DFT results

According to HISS, O interstitial near the amorphous HfO2/amorphous InGaZnO4 interface (d = 3.8 Å from interface 1 into the a-HfO2, bonded to 3 Hf (charge +2), bonded to 1 Ga, 2 Hf and 1 In (charge -2)) (remark: one site in one model; the defect moves or rebonds away from this site; its depth differs with its charge; the same calculation in HSE06 missed its lab check) has an effective correlation energy U (negative for negative-U behavior), charge state -1 of -2.04 eV.